Computed values

At the ωB97M-V//ωB97X-D3(BJ) level, gaseous Fe(CO)2(N2) (name: dicarbonyl(dinitrogen)iron) (remark: not checked against measurements; a ground state's spin is unsure; spin-contaminated) shows an adiabatic electron affinity of 0.99 eV. According to ωB97M-V//ωB97X-D3(BJ), gaseous (CH3)2CC(OH)CHC(O)C(CH3)3 (remark: not checked against measurements) has an adiabatic electron affinity of 1.87 eV. At the r2SCAN-D4//ωB97X-D3(BJ) level, gaseous ZrFCl (name: chlorofluorozirconium) (remark: not checked against measurements; a ground state's spin is unsure) shows an adiabatic electron affinity of 0.96 eV and an anion vertical detachment energy of 1.09 eV. According to PBE0-D3(BJ)//ωB97X-D3(BJ), gaseous In(acac) (name: (acetylacetonato)indium) (remark: not checked against measurements; the ion is at best metastable) has an adiabatic electron affinity of 0.09 eV and an anion vertical detachment energy of 0.45 eV. At the PBE0-D3(BJ)//ωB97X-D3(BJ) level, gaseous NbF (name: niobium monofluoride) (remark: not checked against measurements; a ground state's spin is unsure) shows an adiabatic electron affinity of 0.73 eV and an anion vertical detachment energy of 0.76 eV. At the CCSD(T)//ωB97X-D3(BJ) level, gaseous B(iPr)Cl2 (name: dichloro(isopropyl)borane) (remark: not checked against measurements) shows an adiabatic electron affinity of 0.16 eV and an anion vertical detachment energy of 1.20 eV. At the r2SCAN-D4//ωB97X-D3(BJ) level, gaseous GaH3(NH3) (name: amminetrihydridogallium) (remark: not checked against measurements; the ion is at best metastable; a dipole-bound anion wouldn't show in this basis) shows an adiabatic electron affinity (the anion is in loosely held pieces) of -0.22 eV. According to PBE0-D3(BJ)//ωB97X-D3(BJ), gaseous TiCpH (name: (cyclopentadienyl)hydridotitanium) (remark: not checked against measurements; a ground state's spin is unsure; more diffuse functions might bind the anion more) has an adiabatic electron affinity of 0.36 eV and an anion vertical detachment energy of 0.37 eV. At the CCSD(T)//ωB97X-D3(BJ) level, gaseous SiF2ClI (name: chlorodifluoroiodosilane) (remark: not checked against measurements) shows an adiabatic electron affinity of 0.90 eV and an anion vertical detachment energy of 2.64 eV. At the B2GP-PLYP-D3(BJ)//ωB97X-D3(BJ) level, gaseous ZnH(tBu) (name: (tert-butyl)hydridozinc) (remark: not checked against measurements; the ion is at best metastable) shows an adiabatic electron affinity of -0.35 eV and an anion vertical detachment energy of 0.30 eV. According to CCSD(T)//ωB97X-D3(BJ), gaseous WOBr (name: bromooxotungsten) (remark: not checked against measurements; a ground state's spin is unsure) has an adiabatic electron affinity of 1.92 eV and an anion vertical detachment energy of 1.99 eV. At the ωB97M-V//ωB97X-D3(BJ) level, gaseous InCl3(CO) (name: carbonyltrichloroindium) (remark: not checked against measurements; the ion is at best metastable) shows an adiabatic electron affinity of 1.98 eV and an anion vertical detachment energy of 3.09 eV. At the CCSD(T)//ωB97X-D3(BJ) level, gaseous TaO(OH)3 (name: trihydroxooxotantalum) (remark: not checked against measurements; the ion is at best metastable) shows an adiabatic electron affinity of -0.21 eV and an anion vertical detachment energy of 1.16 eV. According to r2SCAN-D4//ωB97X-D3(BJ), gaseous ZrI3 (name: zirconium triiodide) (remark: not checked against measurements; a ground state's spin is unsure) has an adiabatic electron affinity of 1.79 eV. According to ωB97M-V//ωB97X-D3(BJ), gaseous InMe2(SMe2) (name: (dimethyl sulfide)dimethylindium) (remark: not checked against measurements) has an adiabatic electron affinity (the anion is in loosely held pieces) of 1.04 eV. At the ωB97M-V//ωB97X-D3(BJ) level, gaseous BH(NH3) (name: amminehydridoboron) (remark: not checked against measurements; a ground state's spin is unsure; the ion is at best metastable; a dipole-bound anion wouldn't show in this basis) shows an adiabatic electron affinity (the anion is in loosely held pieces) of -0.23 eV.